Calculated properties

With r2SCAN, we obtain for Si: the Si(001) surface with 1 C, 2 F and 1 H added, and 1 Si removed, structure 63ebfa a ΔE vs. initial structure of -8.18 eV.

With r2SCAN, we obtain for AlN: AlN with 1 C, 1 Si and 2 H added, and 1 Al and 1 N removed, structure b19089 a ΔE vs. initial structure of -0.47 eV.

Calculations on the (1 N + 1 O + 2 H)/TiN(001) system in configuration 322842 with r2SCAN yield a ΔE vs. initial structure of -5.76 eV.

Calculations on In2O3: In2O3 with 2 Ga, 1 O and 1 Si added, and 3 In removed, in charge state −1, structure 408c95 with PBEsol yield a ΔE vs. initial structure of -0.31 eV.

Calculations on Ge: the Ge(001) surface with 3 O and 1 P added, structure a8fbac with PBEsol yield a ΔE vs. initial structure of 0.14 eV.

With r2SCAN, we obtain for InSe: monolayer InSe with 3 O and 1 Se added, structure 4066db a ΔE vs. initial structure of -7.55 eV.

With PBEsol, we obtain for InAs: InAs with 4 As added, in charge state +1, structure e4f3e6 a ΔE vs. initial structure of 0.02 eV.

Calculations on ZrO2: monoclinic ZrO2 with 2 N and 3 H added, in charge state +1, structure 2ee10f with PBEsol yield a ΔE vs. initial structure of 0.76 eV.

With r2SCAN, we obtain for MoSe2: monolayer MoSe2 with 1 Mo, 1 Ti and 1 H added, structure c1be81 a ΔE vs. initial structure of -2.64 eV.

Calculations on BN: monolayer hexagonal BN with 3 Si added, structure 2e857d with PBEsol yield a ΔE vs. initial structure of -6.68 eV.

Calculations on Ru: the Ru(0001) surface with 3 N and 2 H added, structure 9309a4 with r2SCAN yield a ΔE vs. initial structure of -0.19 eV.

With PBEsol, we obtain for SiC: 4H-SiC with 2 O and 1 H added, structure 18fb96 a ΔE vs. initial structure of -0.80 eV.

With PBEsol, we obtain for GaN: GaN with 2 Mg, 1 O and 2 H added, and 2 Ga and 1 N removed, in charge state −1, structure 742b0e a ΔE vs. initial structure of -1.94 eV.

Calculations on HfO2: monoclinic HfO2 with 2 Al and 2 H added, and 2 Hf and 1 O removed, in charge state +2, structure 2c1fae with r2SCAN yield a ΔE vs. initial structure of 0.05 eV.

Calculations on MgO: MgO with 2 B and 1 H added, and 2 Mg removed, in charge state +1, structure 1b59aa with r2SCAN yield a ΔE vs. initial structure of -2.84 eV.

Calculations on C: diamond with 3 C removed, in charge state −1, structure 2f18ed with PBEsol yield a ΔE vs. initial structure of -1.66 eV.

With PBEsol, we obtain for Al2O3: α-Al2O3 with 3 H added, in charge state +1, structure d0aaad a ΔE vs. initial structure of -2.10 eV.

Calculations on MoTe2: monolayer MoTe2 with 1 N, 1 O and 1 H added, and 1 Mo removed, structure 1a2d4e with r2SCAN yield a ΔE vs. initial structure of 0.51 eV.

Calculations on Cu: the Cu(111) surface with 3 O and 3 H added, structure 3d8076 with PBEsol yield a ΔE vs. initial structure of -3.43 eV.